Task: estimate the DFT-PBEsol result for IrLaPoO₆ (P312) (remark: without LO-TO splitting).
Answer: highest-frequency Γ mode without LO–TO splitting 652 1/cm